[HSE06] SiSe (silicon monoselenide) (#63): calculated energy band gap = 0.56 eV
[r²SCANh] B1 yttrium mononitride: calculated energy band gap = 1.14 eV; vs measured: band gap 1.5 eV
[r²SCAN+rVV10] Zr5Ge3 (#193): calculated energy band gap = 0.00 eV; vs measured: band gap 0 eV (metallic, no gap)
[DD-RSH-CAM with spin-orbit coupling] Cd4OF6 (#137): calculated energy band gap = 6.04 eV